Calculated properties

With r²SCAN, we obtain for the (100) surface of AgSn5 [Cmmm] (7.5 Å film) a ⟨dNN⟩ of 2.966 Å, a film thickness t from the outermost nuclear positions of 5.239 Å and a shortest interatomic distance d_min of 2.805 Å.
With HSE06+D3, we obtain for a 2D form of ScBiSb2Se6 [Cm, #8] (number of layers: 1) a ⟨dNN⟩ of 2.714 Å, a thickness between the outermost atoms of 6.783 Å, an a-axis length of 3.974 Å and a cell length b of 7.059 Å.